Computed values

RbCaBrI2 [#11]; MACE-MPA-0 (machine-learned potential); formation energy from the elements: -1.85 eV/atom
HfTaGe [#129]; hybrid DFT (HSE06) (remark: doubtful: it includes the strain energy of another functional's geometry); formation energy from the elements: -0.66 eV/atom
GaAl2B2N5 [#44]; PET-MAD-S 1.6 (machine-learned potential); formation energy from the elements: -1.08 eV/atom
MgMn2F6 [#148]; DFT (r2SCAN); formation energy from the elements: -3.12 eV/atom
In3Bi3SeS7 [#8]; DFT (r2SCAN); formation energy from the elements: -0.48 eV/atom
VW2Cr3 [#123]; DFT (r2SCAN); formation energy from the elements: 0.10 eV/atom
Y4S3O4 [#38]; MACE-MPA-0 (machine-learned potential); formation energy from the elements: -2.96 eV/atom
Al3Ga2N3As2 [#5]; hybrid DFT (HSE06); formation energy from the elements: -0.64 eV/atom
Ca2RhN2 [#139]; hybrid DFT (HSE06) (remark: doubtful: it includes the strain energy of another functional's geometry); formation energy from the elements: -0.52 eV/atom
modified spinel zinc silicate; BLYP (remark: doubtful: it includes the strain energy of another functional's geometry); formation energy from the elements: -2.09 eV/atom [measured: Zn2SiO4 (R-3): formation enthalpy -1643.1 kJ/mol, or -2.4328 eV/atom (298 K)]
La2CrO6 [C2/c]; hybrid DFT (HSE06); formation energy from the elements: -2.76 eV/atom
TiRu2Ni2Al3 [#38]; DFT-PBEsol; formation energy from the elements: -0.69 eV/atom
YAgSn2S4 [#10]; DFT-PBEsol; formation energy from the elements: -0.84 eV/atom
CsPbInCl6 [#149]; DFT-PBEsol; formation energy from the elements: -1.41 eV/atom
Hf3VSe6Te2 [#6]; PET-OMat-S (machine-learned potential) (remark: doubtful: it includes the strain energy of another functional's geometry); formation energy from the elements: -1.01 eV/atom
CuZnOS [P3m1]; DFT-PBEsol; formation energy from the elements: -0.73 eV/atom
Y4CoNi3Sn2 [#8]; PET-OMat-S (machine-learned potential) (remark: doubtful: it relaxed to a cell whose proportions differ from the given one's by over 8%); formation energy from the elements: -0.56 eV/atom
CrPd8 [#139]; PET-OMat-S (machine-learned potential) (remark: not the ground state); formation energy from the elements: -0.06 eV/atom
GdYNb2O8 [I-4m2]; BEEF-vdW (remark: doubtful: it includes the strain energy of another functional's geometry); formation energy from the elements: -3.17 eV/atom
Cd5S4Se [R-3m]; DFT-PBEsol; formation energy from the elements: -0.54 eV/atom
TiMoN [#109]; MACE-MPA-0 (machine-learned potential); formation energy from the elements: -0.88 eV/atom
TiVNi2Ge4 [#139]; N12 (remark: doubtful: it includes the strain energy of another functional's geometry); formation energy from the elements: -0.41 eV/atom
La2Rh2Ga [#64]; r²SCAN+SOC (remark: doubtful: it includes the strain energy of another functional's geometry); formation energy from the elements: -0.84 eV/atom
NiAs-type scandium monotelluride; hybrid DFT (HSE06) (remark: doubtful: it includes the strain energy of another functional's geometry); formation energy from the elements: -1.33 eV/atom
CaMgZn2Se4 [Amm2]; DFT (LDA) (remark: doubtful: it includes the strain energy of another functional's geometry); formation energy from the elements: -0.97 eV/atom
Ba2Au5SbAs2 [#115]; PET-OMat-S (machine-learned potential); formation energy from the elements: -0.46 eV/atom
Mn2PtNi6 [#12]; DFT (r2SCAN) (remark: doubtful: it includes the strain energy of another functional's geometry); formation energy from the elements: -0.18 eV/atom
Zr4PtAg [#123]; DFT-PBEsol; formation energy from the elements: -0.42 eV/atom
Hf6NiSe2 [#189]; DFT-PBEsol; formation energy from the elements: -0.67 eV/atom
Ba3Mg4La [#123]; DFT (r2SCAN); formation energy from the elements: -0.06 eV/atom
CaLaY2In8 [#160]; DFT-PBEsol; formation energy from the elements: -0.43 eV/atom
HfNbSeSTe2 [#1]; HSE06+D3(BJ) (remark: doubtful: it includes the strain energy of another functional's geometry); formation energy from the elements: -0.99 eV/atom